Simulation summary

According to DD-r2SCAN, substitutional fluorine on the oxygen site next to substitutional aluminum on the germanium site in α-quartz GeO₂ (space group P3₁21) (in its lowest form at each charge) (remark: not checked against measurements) has a relaxation volume of the defect with charge 0 of 4.3 Å³, a rate of change of formation energy with (001) in-plane biaxial tensile strain at charge 0 of -17 meV/%, a strain derivative of the defect formation energy for uniaxial stress along [100] (tensile strain positive), charge state 0, minimum over defect orientations of -19 meV/% and a dE_f/dε for uniaxial stress ∥ [100] (ε > 0 in tension, q = 0, max. over orientations) of 4 meV/%.
According to r2SCAN, substitutional titanium on the hafnium site next to substitutional boron on the silicon site in zircon-type HfSiO₄ (in its lowest form at each charge) (remark: not checked against measurements) has a relaxation volume of the defect with charge -1, electron chemical potential at the VBM of -11.2 Å³, a relaxation volume at charge -1, Fermi level at the bottom of the conduction band of -15.2 Å³, a strain derivative of the defect formation energy, dE_f/dε, for biaxial tension in the (001) plane, q = -1, E_F at the VBM of 220 meV/%, a rate of change of the formation energy with uniaxial-stress tensile strain along [100], q = -1, Fermi energy at the valence band edge, lowest value over orientations of 99 meV/% and a max. dE_f/dε over orientations (uniaxial stress ∥ [100], tensile ε > 0, q = -1, E_F = E_VBM) of 110 meV/%.
According to r2SCAN, an added S atom in NiSi (space group Pnma) (having taken the site of one Ni, which it pushed off) (remark: a host atom left its site as it relaxed; another form may be the real one; another form has nearly the same energy) has a defect relaxation volume (192-site supercell) of 20.1 Å³, a separation between the defect atom and its nearest Ni neighbour of 2.21 angstrom and a Bader charge on the S point-defect atom of -1.38 e.
At the r2SCAN level, C on Si's site near Si on Hf's site in Hf₂Si (space group I4/mcm) shows a defect relaxation volume (192-site supercell) of -14.6 Å³ and a separation between the defect atom and its nearest Si neighbour of 2.09 angstrom.
At the RPBE level, substitutional phosphorus on the ruthenium site in B2 RuAl (space group Pm-3m) (remark: not checked against measurements) shows a defect relaxation volume of 2.6 Å³, a rate of change of formation energy with (001) in-plane biaxial tensile strain of -33 meV/% and a strain derivative of the defect formation energy under uniaxial tension along [100] of -11 meV/%.
According to r2SCAN, a cobalt interstitial defect in c-BN (in the lowest form on its migration path) (remark: a rival form or path lies close; not checked against measurements) has a relaxation volume of the defect with charge +1, electron chemical potential at the VBM of 15.1 Å³ and a relaxation volume at charge +1, Fermi level at the bottom of the conduction band of 15.7 Å³.
At the DD-r2SCAN level, substitutional tin on the gallium site next to substitutional magnesium on the gallium site in zinc-blende GaAs (space group F-43m) (in its lowest form at each charge) shows a relaxation volume of the defect with charge 0 of 18.2 Å³, a lowest (most negative or least positive) strain derivative of the formation energy among defect orientations, (001) biaxial tension, q = 0 of -99 meV/%, a biaxial strain coefficient of the defect formation energy ((001) plane, tensile positive), highest value over all orientations, charge state 0 of -95 meV/%, a strain derivative of the defect formation energy for uniaxial stress along [110] (tensile strain positive), charge state 0, minimum over defect orientations of -50 meV/% and a dE_f/dε for uniaxial stress ∥ [110] (ε > 0 in tension, q = 0, max. over orientations) of -44 meV/%.
At the HSE06 level, a vacancy on the scandium sublattice next to substitutional indium on the scandium site in bixbyite Sc₂O₃ (in the lowest form on its migration path) (remark: a rival form or path lies close; not checked against measurements) shows a relaxation volume of the defect with charge -3, electron chemical potential at the VBM of 13.7 Å³ and a relaxation volume at charge -3, Fermi level at the bottom of the conduction band of 9.8 Å³.
According to r2SCAN, sulfur at a substitutional site next to aluminum at a substitutional site in C (space group Fd-3m) (in its lowest form at each charge) has a relaxation volume of the defect with charge +1, electron chemical potential at the VBM of 16.9 Å³, a relaxation volume at charge +1, Fermi level at the bottom of the conduction band of 17.8 Å³, a strain derivative of the defect formation energy, dE_f/dε, for biaxial tension in the (001) plane, q = +1, E_F at the VBM of -851 meV/%, a rate of change of the formation energy with uniaxial-stress tensile strain along [110], q = +1, Fermi energy at the valence band edge, lowest value over orientations of -492 meV/% and a max. dE_f/dε over orientations (uniaxial stress ∥ [110], tensile ε > 0, q = +1, E_F = E_VBM) of -348 meV/%.
At the HSE06 level, a titanium interstitial defect in cubic Y₂O₃ (space group Ia-3) (in the lowest form on its migration path) (remark: not checked against measurements) shows a relaxation volume of the defect with charge +2, electron chemical potential at the VBM of 9.1 Å³ and a relaxation volume at charge +2, Fermi level at the bottom of the conduction band of 18.4 Å³.
At the HSE06 level, substitutional tungsten on the hafnium site next to substitutional magnesium on the hafnium site in monoclinic HfO₂ (space group P2₁/c) (in its lowest form at each charge) (remark: not checked against measurements) shows a relaxation volume of the defect with charge 0 of -6.0 Å³, a rate of change of formation energy with (001) in-plane biaxial tensile strain at charge 0 of 111 meV/% and a strain derivative of the defect formation energy under uniaxial tension along [100], charge state 0 of 28 meV/%.
At the r2SCAN level, titanium vacancy hopping in TiSi (space group Pnma) (self-diffusion, axes b < c < a) shows a relaxation volume Ω_rel of the lowest-energy state of -2.0 Å³ and a transition-state relaxation volume of 6.6 Å³.